First-principles data

[HSE12s] monoclinic Bi3AsSe3 (P21/m), (0 1 0) face, 4.2 Å thick film: ionization potential = 5.54 eV
[r2SCAN] monoclinic Cu2CdGeSTe3 (Cm), (0 1 0) face, 12.7 Å thick film: ionization potential = 5.14 eV
[r2SCAN] Al3AsSb2 (P63mc), (10-10) surface, 7.3 Å film: ionization potential = 5.08 eV
[HISS] monoclinic In3Al2AsSb4 (C2), (1 0 0) face, 19.8 Å thick film: ionization potential = 5.23 eV
[TM] cubic AcOH (F-43m), (1 1 0) face, 4.1 Å thick film: ionization potential = 4.27 eV
[r2SCAN+rVV10] SiC (R3m), sheet, 2 layers (remark: doubtful): ionization potential = 4.98 eV [experimental value: SiC (phase not stated): ionisation energy 6.5 eV (approximate value)]
[HSE06+D3(BJ)] monoclinic tin platinum sulfide Sn4PtS10 (C2/m), isolated sheet, N = 2 layers: ionization potential = 7.04 eV
[TM] NaCd4P3 (R-3m), (11-20) surface, 4.3 Å film: ionization potential = 3.58 eV
[PBEsol] Pd2GeO6, N_O (next to 2 Ge and 1 Pd) in a sheet, substituted fraction x = 1/30 (remark: doubtful): ionization potential = 7.73 eV
[r2SCAN+SOC] monoclinic Bi2Sb2Ga2Te9 (C2/m), isolated sheet, N = 2 layers: ionization potential = 4.91 eV
[r2SCAN] ScSeS (C2/m), (001) surface, 20.2 Å film: ionization potential = 5.35 eV
[HSEsol] trigonal Eu2H3Br (P-3m1), (11-20) face, 7.9 Å thick film: ionization potential = 2.87 eV